Calculated properties

amorphous Al2O3 on amorphous InGaZn4O7, Zn atom (bonded to 4 O at 1.88 to 2.13 Å; 3.4 Å from the defect's centre; 4.0 Å into the amorphous InGaZn4O7 from the interface) at N on O's site with added H (charge +5; spin moment 1 μB; 6.7 Å into the amorphous InGaZn4O7 from the interface) in a stack
functional: PBEsol ΔSCF on HSE06 geometries
remark: atoms' shifts narrowly missed their lab check; one small model of the interface; includes a wider rearrangement of the stack; an unsure alignment; atoms move off their sites
Zn 2p chemical shift due to initial-state effects, relative to the same atom in the defect-free system: 1.48 eV
final-state contribution to the Zn 2p core-level shift relative to the same atom without the defect: -0.13 eV